Computed values

SiCl* + H* -> HCl* + Si* step on the Mo(321) slab
functional: rev-vdW-DF2
remark: this method missed its lab check; the barrier may be far too high, as the path may not begin at the reactant's lowest pose; probably too high; only an estimate, as no saddle converged
activation energy E_a (reference: reactants adsorbed separately): 1.64 eV

Co(CO)3(NO)* + O* → Co(CO)2(NO)* + CO2* on Co(0001)
functional: optB88-vdW//rev-vdW-DF2
remark: the same calculation in rev-vdW-DF2 missed its lab check; a ligand is bound by another atom than usual; only an estimate, as no saddle converged
activation energy E_a (reference: reactants adsorbed separately): 1.58 eV

the reaction H2* + O* → OH* + H* on Ru(0001) precovered with 11.8 O per nm², 1.02 nm² cell
functional: r2SCAN+rVV10//rev-vdW-DF2
remark: the same calculation in rev-vdW-DF2 missed its lab check on clean surfaces' barriers; a stray imaginary mode, so a lower structure may lie near
activation energy E_a (reference: reactants adsorbed separately): 0.74 eV

reaction Ir(MeCp)(cod)* + O* → Ir(cyclo[C(CH2)CHCHCHCH])(cod)* + OH* on Ir(111), cod: 1,5-cyclooctadiene
functional: optB88-vdW//rev-vdW-DF2
remark: the same calculation in rev-vdW-DF2 missed its lab check
activation energy E_a (reference: reactants adsorbed separately): 1.22 eV

the reaction Si2H6* + Cl* → SiH3SiH2* + HCl* on Si-terminated C49-TiSi2(021) (axes a < c < b)
functional: RPBE//rev-vdW-DF2
remark: DFT didn't follow the whole path
activation energy E_a (reference: reactants adsorbed separately): 0.86 eV

cyclo[C(CH2)CHCHCHCH]* + O* → cyclo[C(CH)CHCHCHCH]* + OH* on Rh(211)
functional: rev-vdW-DF2
remark: this method missed its lab check
activation energy E_a (reference: reactants adsorbed separately): 1.22 eV

reaction Cu(hfac)2* + H* → Cu(hfac)* + Hhfac* on Al-terminated θ-CuAl2(001), Hhfac: hexafluoroacetylacetone (enol), hfac: hexafluoroacetylacetonate
functional: optB88-vdW//rev-vdW-DF2
remark: the same calculation in rev-vdW-DF2 missed its lab check
activation energy E_a (reference: reactants adsorbed separately): 1.36 eV

reaction Ti(N(CH3)2)2Cl* + Al(CH3)3Cl* → Ti(N(CH3)2)2(CH3)Cl* + Al(CH3)2Cl* on Al-terminated Al3Ti(110)
functional: r2SCAN+rVV10//rev-vdW-DF2
remark: the same calculation in rev-vdW-DF2 missed its lab check; may include the slab's own magnetism
activation energy E_a (reference: reactants adsorbed separately): 1.24 eV

CHCHCHCHCHO* + O* → CCHCHCHCHO* + OH* on Ni(111)
functional: optB88-vdW//rev-vdW-DF2
remark: the same calculation in rev-vdW-DF2 missed its lab check
activation energy E_a (reference: reactants adsorbed separately): 1.36 eV

CCCHCHCHO* + O* → CCCHCCHO* + OH* on Cu(111)
functional: RPBE//rev-vdW-DF2
activation energy E_a (reference: reactants adsorbed separately): 1.12 eV

reaction MoI4* + SiCl3* → MoI3* + SiCl3I* on Si-terminated hexagonal MoSi2(10-11)
functional: optB88-vdW//rev-vdW-DF2
remark: the same calculation in rev-vdW-DF2 missed its lab check; the surface itself rearranges; close to its periodic image, so may depend on the cell's size; only an estimate, as no saddle converged; further bonds break past the saddle
activation energy E_a (reference: reactants adsorbed separately): 0.60 eV

Mo(NH2)F6_ads + H_ads → Mo(NH2)F5_ads + HF_ads on Mo2N(001) (β phase, Mo/N-terminated)
functional: RPBE//rev-vdW-DF2
remark: only an estimate, as no saddle converged
activation energy E_a (reference: reactants adsorbed separately): 1.93 eV